Computed values

At the RPBE on rescaled r2SCAN geometries level, cleavage along a (0001) plane doped with Nb at Ru sites in ruthenium metal (Ru) (P63/mmc, #194) (1 Nb per 4 primitive in-plane unit cells (planar density 3.95 × 10¹⁴ cm⁻²), electrically neutral cell, fracture plane between layers initially 2.13 Å apart) (remark: not checked against measurements) shows a relaxed W_sep (total for the two surfaces) of 4.79 J m⁻².